With r2SCAN, we obtain for amorphous Al13.6Zr10.5Ta9.8O66 (remark: a learned potential made the glass) a static dielectric constant of 14.3. With r2SCAN+rVV10, we obtain for amorphous Zr82Al18 oxynitride with 32% N (remark: a learned potential made the glass) a density of 5.193 g/cm³, a Young's modulus of 146 GPa, a mean coordination of the cations of 5.75, a mean bond length of 2.108 Å and a formation energy of -2.90 eV/atom. Calculations on amorphous Al72Zn12B11Ba5 oxide with r2SCAN with HSE06's shift (remark: a learned potential made the glass) yield a calculated Tauc gap of 4.97 eV and a refractive index at 633 nm of 1.695. Calculations on amorphous germanium-arsenic-tellurium-selenium (8 at.% Ge, 19 at.% As, 21.9 at.% Te and 51.1 at.% Se) with HSE06 (remark: a learned potential made the glass) yield a calculated gap without tail states of 1.85 eV.